Simulation summary

Ca2LaBiO6 in R-3, (11-20) surface, 6.0 Å film by GGA-PBEsol => E_vac − E_VBM 5.62 eV
Pd-Ni compound PdNi₅ in P6̄m2, hexagonal, (112̄0) facet, 6.3 Å film by r²SCAN => mean nearest-neighbour (NN) spacing 2.396 Å, z_max − z_min of the slab's atomic positions 5.635 Å, minimum distance between any two atoms 2.333 Å
La-Cu-Ga compound LaCu₂Ga₃ in P6/mmm, hexagonal, neutral native Cu interstitial, 36-atom cell by HSE06 => density of states within about 0.4 eV of the Fermi energy 0.261 states/eV per atom
K2VCl3F in Immm, (010) surface, 12.2 Å film by HSE12s (remark: not the ground state) => EA 1.28 eV
K2 Sb1 Se4 Y1 in P2/m, monoclinic, N substitutional on Se (next to 1 Sb and 2 Y), 1 in 16 by r²SCAN (remark: doubtful: the cells may differ in a second way, such as a distortion that only some of them made, so their differences needn't come from the stated change) => substitution energy E_sub 3.01 eV
La-Y-Co compound LaYCo₂ in C2, monoclinic, Ir substitutional on Co (site 1 of 2), 1 in 14 by r²SCAN => density of states within about 0.4 eV of the Fermi energy 1.079 states/eV per atom
TaSn3S2Se6 in P2/m by rVV10 => density of states within about 0.4 eV of the Fermi energy 0.285 states/eV per atom, Voigt–Reuss–Hill shear modulus 17.55 GPa, VRH-averaged elastic modulus E 44.81 GPa, ν_H 0.277
BaMg₂S₃ (barium magnesium sulfide) in Immm, orthorhombic, neutral missing Ba atom, 30-atom cell by r²SCAN => mean outward displacement of first-shell atoms from the defect site 0.092 Å, maximum atomic displacement in the host lattice 0.207 Å
layered perovskite Sr₂VO₄, Mg substitutional on vanadium, 1 in 5 by PBEsol+DMFT => maximum dynamically screened moment of a d shell in the paramagnetic state 0.417 Bohr magnetons, max. instantaneous d moment 1.491 Bohr magnetons
Mo3 Se6 Ta1 Te2 in Cm, monoclinic by vdW-DF3-opt1 => computed bandgap 0.00 eV
TiMnIrSn in F-43m, neutral Sn-on-Mn antisite, 32-atom cell by HSE06 (remark: doubtful: the moment doesn't fit the electron count, so bands are partly filled on this k-mesh) => cell spin magnetic moment 0.750 Bohr magnetons, largest atomic spin magnetic moment 0.108 Bohr magnetons
As1 Rh1 S1 (110) in P2₁3, cubic, 4.1 Å film by HSEsol => E_vac − E_VBM 5.60 eV
CaAl₂Se₄ (calcium aluminum selenide) in I422, tetragonal, (100) facet, 11.2 Å film by SCAN => EA 3.19 eV
Sc₂GaAlN₄ (scandium gallium aluminum nitride) in C2/m, monoclinic by LDA => reciprocal of the direction-averaged inverse hole effective mass 0.615 m₀
Hf-Ag-Zn compound Hf₂AgZn₂ in P4/mbm, tetragonal, (100) facet, 10.0 Å film by r²SCAN => mean nearest-neighbour (NN) spacing 2.633 Å, z_max − z_min of the slab's atomic positions 8.699 Å, minimum distance between any two atoms 2.497 Å
Br2 Cl1 Cs3 in P3̄m1, trigonal by HSE06 => ΔH_f -2.01 eV per atom